Within rev-vdW-DF2, SnGeTe4 (P-3m1) is found to have a ΔE<sub>f</sub> of -0.05 eV per atom.
monoclinic Sn4SSeTe2 (P2/m) (using the Pb4SSeTe2 cell parameters) was studied in r²SCAN+rVV10 (remark: doubtful: the gap is so narrow that the bands may be crossed or inverted), where its computed minimum direct energy gap equals 0.100 eV.
When unstrained YB2 (P6/mmm) is measured, the band gap is 0 eV (metallic, no gap). AlB2-type yttrium diboride (P6/mmm, no. 191) (+2.4% (0001) biaxial strain) was studied in DFT (PBEsol), where its computed bandgap equals 0.00 eV.
CsPbIF<sub>2</sub> (P4/mmm, no. 123) was studied in AM05, where its ΔE<sub>f</sub> equals -2.00 eV per atom.
Ca<sub>3</sub>AsI<sub>3</sub> perovskite was studied in PET-MAD-S 1.6 (machine-learned potential), where its V/N equals 34.5 Å³/atom.
Within vdW-DF-C09, ZrPtS2Se2 (C2/m) is found to have a V/N of 21.1 Å³/atom.
Ti<sub>5</sub>SnN<sub>6</sub> (C2/m, no. 12) (+4.5% (001) biaxial strain) was studied in DFT (PBE), where its electronic DOS in a window of about ±0.4 eV centered on the Fermi energy equals 0.553 states/eV per atom, its E<sub>strained</sub> − E<sub>unstrained</sub> equals 54.89 meV/atom and its mean in-plane stress σ<sub>∥</sub> (positive = tensile) equals 17.42 GPa.
Sc<sub>3</sub>AlN<sub>4</sub> (Cmmm, no. 65) ((001) plane strained biaxially by +1.6%, remaining dimensions unchanged) was studied in RPBE, where its E<sub>strained</sub> − E<sub>unstrained</sub> equals 8.443 meV/atom and its mean in-plane stress σ<sub>∥</sub> (positive = tensile) equals 7.319 GPa.
WMoS2Se2 (Pm) (+1% biaxial strain in the (001) plane) was studied in GFN1-xTB (tight binding) (remark: doubtful: it relaxed to a cell whose proportions differ from the given one's by over 8%), where its V/N equals 18.6 Å³/atom.
Within SevenNet-l3i5 (machine-learned potential), ScGe<sub>2</sub>TaO<sub>6</sub> (P4/mmm, no. 123) is found to have a lowest zone-centre optic mode frequency (negative when imaginary) of -306.1 cm⁻¹.
Within DFT (PBE), linnaeite (cobalt(II,III) sulfide) (shear strain of +2.4% between the [110] and [001] directions) is found to have a mean nearest-neighbor separation of 2.164 Å, a shortest Co–neighbor distance in the first coordination shell of 2.124 Å and a longest Co bond length in the first coordination shell of 2.258 Å.
Within PET-OMat-S (machine-learned potential), Li2TaSbO6 (C2/m) is found to have a V/N of 12.5 Å³/atom.
HgMg<sub>3</sub>S<sub>2</sub>Se<sub>2</sub> (P3m1, no. 156) (-1% (11-20) biaxial strain) was studied in MACE-MPA-0 (machine-learned potential), where its V/N equals 25.9 Å³/atom.
SrCu<sub>2</sub>O<sub>2</sub> (I4<sub>1</sub>/amd, no. 141) (-1% (110) biaxial strain) was studied in PBE+D4, where its V/N equals 14.8 Å³/atom.
BaTaIr<sub>6</sub>Si<sub>4</sub> (P6/mmm, no. 191) was studied in DFT (PBE) (remark: doubtful: it includes the strain energy of another functional's geometry), where its ΔE<sub>f</sub> equals -0.34 eV per atom.
Within DFT (PBE), Sc<sub>2</sub>GaN<sub>3</sub> (C2/c, no. 15) is found to have a relative energy E<sub>rel</sub> (reference: Immm ordering) of 2.727 meV/atom.